HSEsol run on TaPt₂S₃Se₃ (P3m1), neutral point defect S_Se (site 2 of 3), 36-site supercell finished: density of states within about 0.4 eV of the Fermi level = 0.176 states/eV per atom
PBEsol run on Au4In2SnSb (I4/mmm), (100) surface, 5.6 Å film finished: calculated band gap = 0.00 eV